Calculated properties

[rev-vdW-DF2] reaction Ru(C2H5)Cp(CO)2* + O* → Ru(CH3CH)Cp(CO)2* + OH* on Ru(10-11) (remark: this method missed its lab check; the barrier may be far too high, as the path may not begin at the reactant's lowest pose): transition-state energy relative to the separately adsorbed reactants = 1.72 eV
[rev-vdW-DF2] surface reaction Si3H8(ads) + I(ads) → SiH3SiH2SiH2(ads) + HI(ads) on Si-terminated hexagonal MoSi2(10-11) (remark: this method missed its lab check; the surface itself rearranges; the barrier may be too low, as DFT didn't follow the whole path): transition-state energy relative to the separately adsorbed reactants = 1.24 eV
[optB88-vdW//rev-vdW-DF2] the reaction CHCHCHC* + O* → CCHCHC* + OH* on Ir(100) (remark: the same calculation in rev-vdW-DF2 missed its lab check): transition-state energy relative to the separately adsorbed reactants = 0.76 eV
[RPBE//rev-vdW-DF2] reaction Rh(CH2CHCH2)3* + O* → Rh(CH2CHCH2)2* + CH2CHCH2O* on Rh(111) precovered with 5.7 CO per nm², surface cell area 1.57 nm² (remark: an adsorbed state may be short-lived; the barrier may be too low, as DFT didn't follow the whole path; DFT didn't follow the whole path): transition-state energy relative to the separately adsorbed reactants = 1.56 eV
[RPBE//rev-vdW-DF2] SiH4 + I → SiH3 + HI reaction with all species adsorbed on Si/Ti-terminated Ti5Si3(0001) (remark: the program warned about an electronic state; a much lower path may exist; the path's real top is probably higher; only an estimate, as no saddle converged): transition-state energy relative to the separately adsorbed reactants = 3.15 eV
[optB88-vdW//rev-vdW-DF2] H2* + Cl* → HCl* + H* on the aluminum-terminated (100) surface of NiAl (remark: the same calculation in rev-vdW-DF2 missed its lab check; only an estimate, as no saddle converged; a reactant or product has no intact minimum): transition-state energy relative to the separately adsorbed reactants = 1.57 eV
[rev-vdW-DF2] the reaction HfNBr3* + H* → HfNBr2* + HBr* on Hf/N-terminated HfN(100) (remark: this method missed its lab check; freeing the products takes more than this barrier; a much lower path may exist; the path's real top is probably higher; only an estimate, as no saddle converged; a reactant or product has no intact minimum): transition-state energy relative to the separately adsorbed reactants = 2.67 eV
[rev-vdW-DF2] reaction H2O* + Cl* → HCl* + OH* on Al/Cu-terminated θ-CuAl2(101) (remark: this method missed its lab check; the top lies below the separated reactants or products): transition-state energy relative to the separately adsorbed reactants = 0.60 eV
[RPBE//rev-vdW-DF2] the reaction CH3OH* + F* → CH3O* + HF* on Pt(111) (remark: a lower minimum lies just before the saddle; the top lies below the separated reactants or products): transition-state energy relative to the separately adsorbed reactants = 0.04 eV
[rev-vdW-DF2] reaction AlBr* + H* → Al* + HBr* on Al-terminated D023-ZrAl3(110) (remark: this method missed its lab check; the path's real top is probably higher; only an estimate, as no saddle converged): transition-state energy relative to the separately adsorbed reactants = 1.64 eV
[optB88-vdW//rev-vdW-DF2] the reaction Ta(CH3O)3(NH2)* + H* → Ta(CH3O)2(NH2)* + CH3OH* on N-terminated ε-TaN(10-11) (remark: the same calculation in rev-vdW-DF2 missed its lab check; a much lower path may exist; only an estimate, as no saddle converged): transition-state energy relative to the separately adsorbed reactants = 2.38 eV
[rev-vdW-DF2] reaction of adsorbed 1-dimethylamino-2-propoxide with CH3CH2OH* to form adsorbed 1-dimethylamino-2-propanol and CH3CH2O* on Ni(111), Hdmap: 1-dimethylamino-2-propanol, dmap: 1-dimethylamino-2-propoxide (remark: this method missed its lab check; the saddle has no imaginary mode on a rigid slab): transition-state energy relative to the separately adsorbed reactants = 0.40 eV
[optB88-vdW//rev-vdW-DF2] AlH3* + CuCl* -> AlH3Cl* + Cu* on Al/Cu-terminated η2 CuAl (001) (lattice parameters b < c < a) (remark: the same calculation in rev-vdW-DF2 missed its lab check; a lower path, on which other bonds change too, may exist): transition-state energy relative to the separately adsorbed reactants = 0.84 eV
[r2SCAN+rVV10//rev-vdW-DF2] elementary step SiBr(ads) + H(ads) → HBr(ads) + Si(ads) on W(110) (remark: the same calculation in rev-vdW-DF2 missed its lab check; only an estimate, as no saddle converged): transition-state energy relative to the separately adsorbed reactants = 2.49 eV
[RPBE//rev-vdW-DF2] the reaction Mo(N(CH3)2)4* + H* → Mo(N(CH3)2)3* + HN(CH3)2* on Si-terminated Mo5Si3(110) (remark: a lower path, on which other bonds change too, may exist; a much lower path may exist): transition-state energy relative to the separately adsorbed reactants = 2.97 eV
[RPBE//rev-vdW-DF2] MoBr4* + Si* → MoBr3* + SiBr* on Mo(110) (10.7 Si/nm² precoverage), surface cell area 1.12 nm² (remark: an adsorbed state may be short-lived): transition-state energy relative to the separately adsorbed reactants = 0.43 eV